First-principles data

compound; symmetry; case; functional; cell volume per atom [A^3/atom]
rhombohedral IrPdSi₄ (iridium palladium silicide); R-3m, rhombohedral; at 2 GPa; DFT (PBEsol); 15.3
cubic Eu-Au-Sn compound EuAu₂Sn; Fm-3m, cubic; -1.2% biaxial strain in the (110) plane; MACE-MPA-0 (machine-learned potential); 23.1